First-principles data

a Si dangling bond (backed by three O) with P in place of the Si near the interface of SiO2 on Si(110) (4.3 Å into the amorphous SiO2 from interface 2) was studied in HSE06 (remark: one site in one model; shallow levels aren't counted), where its stable charge across the gap of Si equals 0.00 e.